First-principles data

F–Si bond scission of SiF* to F* + Si* over Mo(111)
functional: RPBE//rev-vdW-DF2
remark: not checked against measurements
reaction energy for separately adsorbed reactants and products: -0.52 eV

conversion of surface-bound cyclo[C(C(C)(CH₃))CCC(CH₂)CHCH] to cyclo[C(C(C)(CH₃))CCC(CH)CHCH] by O adatoms, with OH* as co-product, on Ru(0001)
functional: rev-vdW-DF2
remark: not checked against measurements
reaction energy for separately adsorbed reactants and products: 1.10 eV